Relaxed structures from a DFT study of these cases:
- a Si dangling bond (backed by two Si and one Ge, a centre of the Pb family) with added Br near the interface of SiO2 on Si0.75Ge0.25(001) strained to Si
- a Si dangling bond (backed by two Si and one Ge, a centre of the Pb family) near the interface of SiO2 on Si0.75Ge0.25(001) strained to Si

They can include metastable forms and reference structures, such as a clean host or a free molecule. Learned potentials proposed many of the starting structures, and made any amorphous part.

A periodic cell (BrGe20H5O69Si113), relaxed in r2SCAN:
208
Lattice="10.8886 0 0 0 10.8886 0 0.5327 0.1803 30.2467" pbc="T T T"
O 8.334 2.713 0.247
O 2.824 8.2 0.156
Si 4.416 4.115 0.632
Si 1.668 7.103 0.598
Si 3.943 9.323 0.632
Si 1.291 1.283 0.709
Si 9.152 9.107 0.744
Si 7.258 1.568 0.759
Si 9.452 3.781 0.835
Si 7.462 7.381 0.756
Si 2.824 5.416 1.843
Si 5.59 8.206 1.94
Si 2.833 0.043 1.972
Si 8.33 5.528 1.964
Si 0.105 8.206 1.965
Si 5.691 2.771 2.052
Si 8.299 10.852 2.092
Si 0.054 2.609 2.177
Si 4.223 1.407 3.324
Si 1.51 4.073 3.314
Si 4.213 6.778 3.256
Si 1.477 9.557 3.343
Si 7.008 4.154 3.394
Si 9.709 6.81 3.373
Si 6.86 9.554 3.405
Si 9.619 1.28 3.517
Si 2.879 8.174 4.65
Si 2.884 2.764 4.708
Ge 5.542 5.45 4.741
Si 8.306 8.191 4.707
Si 8.318 2.76 4.777
Ge 0.149 5.414 4.755
Ge 0.13 10.824 4.84
Ge 5.516 10.914 4.786
Ge 1.525 1.401 6.147
Ge 1.544 6.837 6.126
Ge 6.953 6.844 6.142
Si 4.162 9.502 6.136
Ge 6.937 1.414 6.173
Si 4.198 4.082 6.154
Si 9.67 4.064 6.174
Si 9.617 9.48 6.189
Si 5.554 2.76 7.547
Si 8.311 5.433 7.518
Si 2.877 5.451 7.538
Si 5.553 8.198 7.524
Si 11.012 8.156 7.529
Si 2.85 10.876 7.525
Si 8.299 10.89 7.544
Si 0.132 2.732 7.554
Si 4.189 1.381 8.865
Si 9.643 1.377 8.913
Si 1.519 4.075 8.892
Si 6.956 4.087 8.896
Si 4.214 6.835 8.906
Si 9.66 6.793 8.879
Si 1.483 9.519 8.884
Si 6.923 9.539 8.893
Si 8.305 8.166 10.217
Si 2.884 2.738 10.264
Si 8.302 2.749 10.292
Ge 5.58 5.442 10.288
Ge 11.011 5.41 10.274
Si 2.86 8.207 10.269
Ge 5.527 10.913 10.265
Ge 11 10.868 10.291
Si 9.601 9.484 11.642
Ge 1.536 1.375 11.681
Ge 6.886 1.419 11.702
Si 4.221 4.066 11.683
Si 9.661 4.065 11.702
Ge 1.525 6.805 11.67
Ge 6.985 6.835 11.693
Si 4.171 9.572 11.684
Si 10.957 8.13 13.003
Si 5.562 8.239 12.996
Si 8.215 10.823 12.983
Si 11.037 2.717 13.051
Si 2.918 5.43 13.055
Si 8.342 5.435 13.093
Si 2.866 10.912 13.138
Si 5.527 2.783 13.163
Si 9.597 1.283 14.246
Si 1.433 9.452 14.336
Si 1.558 4.066 14.398
Si 4.284 6.872 14.361
Si 6.876 9.529 14.438
Si 6.974 4.133 14.491
Si 9.664 6.821 14.471
Si 4.169 1.431 14.58
Si 10.898 10.773 15.599
Si 8.361 2.652 15.694
Si 2.817 8.136 15.688
Ge 11.102 5.442 15.79
Ge 5.787 5.736 15.844
Si 8.3 8.225 15.79
Ge 5.574 10.934 15.922
Si 3.004 2.992 15.96
O 1.016 0.985 16.276
Si 10.038 3.686 16.944
Si 4.224 4.602 17.088
Si 1.829 6.57 17.128
Si 4.076 9.474 17.09
Si 9.432 9.757 17.103
Si 7.306 1.163 17.169
Si 0.747 2.084 17.439
O 2.257 2.7 17.453
Ge 7.044 7.117 17.494
O 3.048 5.611 17.656
O 8.37 10.897 17.653
O 5.048 3.982 18.346
H 9.6 4.076 18.291
O 1.114 7.198 18.442
O 9.987 8.945 18.418
O 6.814 2.001 18.481
Si 5.474 8.495 18.618
Br 2.717 10.427 18.6
O 11.064 1.315 18.748
Si 6.329 3.401 19.134
O 7.572 4.448 19.207
Si 10.657 7.676 19.186
O 9.636 6.405 19.259
Si 8.057 5.997 19.409
O 5.993 9.826 19.458
O 4.849 7.483 19.757
Si 10.848 1.306 20.347
O 5.821 3.126 20.625
O 9.269 1.231 20.743
O 11.079 8.182 20.661
O 0.627 2.659 20.887
Si 5.637 10.405 20.941
O 0.652 10.848 20.946
O 4.657 0.796 21.011
O 7.747 6.338 20.979
O 3.229 2.958 21.246
Si 4.585 7.659 21.353
Si 4.695 2.346 21.474
O 1.582 4.988 21.622
Si 10.929 9.491 21.597
O 7.016 10.893 21.606
O 3.054 7.26 21.672
Si 1.756 3.369 21.79
O 4.919 9.196 21.753
O 9.342 9.733 21.839
Si 8.569 0.268 21.856
O 5.527 6.684 22.226
Si 7.024 6.117 22.419
Si 2.328 6.098 22.53
O 6.992 4.555 22.872
O 5.186 2.542 23.008
O 0.781 9.234 23.002
O 8.738 0.96 23.299
O 1.481 2.848 23.292
O 3.457 5.269 23.343
O 1.342 6.751 23.623
O 7.726 6.971 23.603
Si 6.194 3.51 23.833
H 1.944 3.246 24.037
Si 0.671 8.117 24.162
O 10.028 7.795 24.485
Si 8.08 1.215 24.743
O 7.193 2.568 24.683
O 5.334 4.386 24.892
Si 3.909 5.135 24.878
Si 8.601 7.24 24.937
O 7.175 10.81 25.159
O 2.743 4.211 25.536
O 1.383 8.657 25.49
O 4.025 6.586 25.566
O 8.762 5.835 25.744
O 9.305 1.451 25.771
O 7.956 8.374 25.909
O 5.435 8.833 25.952
H 2.84 10.634 26.102
Si 6.879 9.56 26.157
O 0.754 2.7 26.39
Si 4.53 7.674 26.656
Si 2.148 9.468 26.659
Si 2.03 3.58 26.842
Si 10.151 2.253 26.881
O 9.36 3.632 27.226
Si 8.976 5.212 27.223
O 3.241 8.424 27.291
O 3.114 2.635 27.577
O 5.29 4.165 27.65
O 6.924 10.186 27.658
O 1.624 4.804 27.806
O 5.383 6.847 27.769
O 1.081 9.979 27.767
O 10.18 6.053 27.942
O 5.37 1.458 27.965
O 7.598 5.391 28.04
O 10.348 1.215 28.118
Si 4.569 2.833 28.247
Si 6.018 5.461 28.326
Si 6.154 0.247 28.719
Si 0.583 5.549 28.788
Si 11.023 10.787 28.799
O 9.918 9.764 29.413
O 1.389 6.75 29.51
O 5.102 10.215 29.54
H 7.71 7.33 29.568
O 7.223 0.953 29.697
O 4.426 3.126 29.836
O 10.93 4.467 29.851
O 5.775 5.372 29.934
H 2.351 2.417 29.978
O 0.974 0.35 30.101

A periodic cell (BrGe20H5O69Si113), relaxed in HSE06:
208
Lattice="10.8886 0 0 0 10.8886 0 0.5327 0.1803 30.2467" pbc="T T T"
O 2.832 8.191 0.182
O 8.332 2.713 0.277
Si 4.421 4.121 0.64
Si 1.676 7.094 0.617
Si 1.295 1.269 0.719
Si 3.948 9.314 0.654
Si 7.257 1.565 0.777
Si 7.472 7.378 0.785
Si 9.162 9.106 0.763
Si 9.45 3.776 0.86
Si 2.836 5.416 1.861
Si 2.829 0.029 1.988
Si 8.332 5.522 1.988
Si 0.109 8.197 1.978
Si 5.596 8.2 1.958
Si 5.687 2.767 2.06
Si 8.301 10.849 2.105
Si 0.06 2.598 2.185
Si 4.218 1.402 3.33
Si 1.516 4.066 3.319
Si 4.217 6.776 3.271
Si 7.004 4.147 3.404
Si 9.711 6.806 3.385
Si 1.478 9.546 3.357
Si 6.864 9.55 3.415
Si 9.621 1.276 3.526
Si 2.884 2.76 4.714
Si 2.881 8.169 4.66
Si 8.307 8.187 4.713
Si 8.318 2.755 4.781
Ge 0.153 5.406 4.76
Ge 5.542 5.444 4.751
Ge 0.129 10.817 4.847
Ge 5.515 10.911 4.79
Ge 1.545 6.831 6.132
Ge 6.954 6.84 6.147
Si 4.162 9.499 6.141
Ge 1.524 1.397 6.151
Ge 6.936 1.409 6.176
Si 4.196 4.077 6.16
Si 9.669 4.059 6.176
Si 9.614 9.475 6.195
Si 5.552 2.757 7.548
Si 2.876 5.445 7.542
Si 8.312 5.427 7.518
Si 5.55 8.195 7.525
Si 11.01 8.151 7.529
Si 2.849 10.871 7.526
Si 8.297 10.885 7.545
Si 11.017 2.728 7.555
Si 4.186 1.379 8.862
Si 9.638 1.374 8.91
Si 1.516 4.07 8.89
Si 6.955 4.082 8.892
Si 4.21 6.832 8.904
Si 9.657 6.79 8.876
Si 1.481 9.514 8.879
Si 6.922 9.534 8.891
Si 8.302 8.162 10.21
Si 2.882 2.735 10.257
Si 8.298 2.744 10.286
Ge 5.578 5.438 10.28
Ge 11.009 5.408 10.269
Si 2.855 8.204 10.264
Ge 5.525 10.91 10.26
Ge 10.997 10.863 10.282
Si 9.597 9.479 11.632
Ge 1.534 1.37 11.671
Ge 6.882 1.417 11.698
Si 4.217 4.062 11.673
Si 9.655 4.062 11.691
Ge 1.521 6.803 11.667
Ge 6.981 6.833 11.685
Si 4.164 9.569 11.675
Si 11.031 2.714 13.033
Si 2.917 5.426 13.045
Si 10.951 8.132 12.996
Si 5.554 8.235 12.982
Si 8.212 10.814 12.971
Si 8.337 5.43 13.08
Si 2.861 10.907 13.128
Si 5.519 2.781 13.153
Si 9.594 1.28 14.225
Si 4.278 6.871 14.348
Si 1.429 9.453 14.328
Si 1.551 4.061 14.376
Si 6.866 9.523 14.42
Si 6.966 4.132 14.474
Si 9.652 6.82 14.455
Si 4.159 1.428 14.566
Si 10.887 10.773 15.583
Si 8.356 2.647 15.662
Si 2.812 8.134 15.676
Ge 11.097 5.439 15.76
Ge 5.782 5.736 15.829
Si 8.28 8.215 15.773
Si 2.988 2.989 15.941
Ge 5.569 10.931 15.901
O 0.99 0.981 16.28
Si 10.025 3.686 16.912
Si 7.302 1.165 17.141
Si 4.211 4.598 17.065
Si 1.819 6.564 17.106
Si 4.074 9.471 17.078
Si 9.414 9.75 17.073
Si 0.733 2.091 17.429
O 2.241 2.703 17.428
Ge 7.032 7.113 17.49
O 3.038 5.607 17.629
O 8.363 10.897 17.62
H 9.566 4.094 18.246
O 5.044 3.981 18.318
O 6.812 2.011 18.443
O 1.095 7.189 18.414
O 9.974 8.93 18.376
Si 5.463 8.494 18.617
Br 2.725 10.444 18.566
O 11.06 1.352 18.756
Si 6.317 3.399 19.111
O 7.557 4.447 19.2
Si 10.644 7.675 19.159
O 9.626 6.406 19.25
Si 8.052 5.99 19.407
O 5.98 9.823 19.454
O 4.847 7.486 19.76
Si 10.844 1.321 20.352
O 5.798 3.112 20.594
O 11.07 8.199 20.625
O 9.27 1.244 20.754
O 0.624 2.664 20.909
Si 5.633 10.402 20.936
O 0.645 10.855 20.931
O 4.649 0.786 21.012
O 7.754 6.32 20.98
O 3.221 2.947 21.263
Si 4.595 7.658 21.356
Si 4.689 2.337 21.465
O 1.59 4.986 21.642
Si 10.922 9.497 21.572
O 7.015 10.894 21.587
O 3.069 7.251 21.678
Si 1.755 3.367 21.808
O 4.924 9.194 21.754
O 9.338 9.738 21.816
Si 8.565 0.268 21.85
O 5.548 6.696 22.227
Si 7.037 6.114 22.423
Si 2.335 6.102 22.541
O 6.984 4.556 22.879
O 5.199 2.534 22.989
O 0.768 9.233 22.976
O 8.725 0.936 23.302
O 1.481 2.851 23.308
O 3.457 5.278 23.361
O 1.345 6.767 23.619
O 7.752 6.957 23.605
Si 6.19 3.501 23.828
H 1.936 3.255 24.051
Si 0.673 8.133 24.151
O 10.038 7.808 24.498
Si 8.079 1.212 24.745
O 7.191 2.561 24.672
O 5.319 4.354 24.892
Si 3.91 5.128 24.891
Si 8.614 7.245 24.942
O 7.176 10.816 25.184
O 1.396 8.695 25.462
O 2.733 4.224 25.552
O 4.053 6.575 25.575
O 9.309 1.465 25.759
O 8.782 5.85 25.76
O 7.956 8.38 25.902
O 5.44 8.829 25.975
H 2.857 10.644 26.134
Si 6.88 9.562 26.172
O 0.76 2.694 26.405
Si 4.535 7.666 26.667
Si 2.151 9.47 26.658
Si 10.153 2.251 26.88
Si 2.033 3.579 26.855
O 9.368 3.633 27.226
Si 8.987 5.213 27.233
O 3.233 8.41 27.279
O 3.127 2.642 27.578
O 5.313 4.156 27.663
O 6.918 10.185 27.673
O 1.621 4.786 27.833
O 5.381 6.838 27.783
O 1.074 9.965 27.763
O 5.367 1.455 27.998
O 7.606 5.396 28.042
O 10.188 6.042 27.963
O 10.341 1.195 28.102
Si 4.575 2.836 28.261
Si 6.028 5.458 28.336
Si 6.156 0.243 28.742
Si 0.587 5.538 28.812
Si 11.024 10.779 28.796
O 9.93 9.761 29.433
O 1.4 6.731 29.535
H 7.725 7.317 29.599
O 5.114 10.211 29.57
O 7.225 0.95 29.715
O 4.415 3.147 29.842
O 10.924 4.471 29.881
O 5.788 5.368 29.942
H 2.386 2.404 30.01
O 0.982 0.36 30.084
